DFT results

## NbC (Fm-3m, #225), in the unit cell of HfC
DFT (PBE) results
near-Fermi-level density of states (DOS, window half-width ≈ 0.2 eV): 0.402 states/eV per atom
average Fermi velocity: 7.568 10⁵ m/s
Hill shear modulus: 157.5 GPa
aggregate Young's modulus Y (VRH): 373.4 GPa
C11: 422.6 GPa
C12: 85.13 GPa
measured: unstrained NbC (Fm-3m): shear modulus = 167 GPa (average shear modulus), Young's modulus = 580 GPa; unstrained NbC (rock salt, Fm-3m): C11 = 620 GPa (single crystal), C12 = 200 GPa (single crystal)

## W2TaN3 (P-6m2, #187)
DFT (PBE) results
near-Fermi-level density of states (DOS, window half-width ≈ 0.2 eV): 0.457 states/eV per atom

## TiNb2N3 (I4/mmm, #139)
DFT (PBE) results
near-Fermi-level density of states (DOS, window half-width ≈ 0.2 eV): 0.473 states/eV per atom
Hill shear modulus: 156.5 GPa
aggregate Young's modulus Y (VRH): 399.8 GPa
C11: 498.4 GPa
C12: 270.1 GPa
C13: 128.5 GPa

## MnCo3Ni (R3m, #160)
DFT (PBEsol) results
near-Fermi-level density of states (DOS, window half-width ≈ 0.2 eV): 1.327 states/eV per atom
spin polarization near the Fermi level: -24.20 %
maximum spin magnetic moment on a single atom: 1.561 μB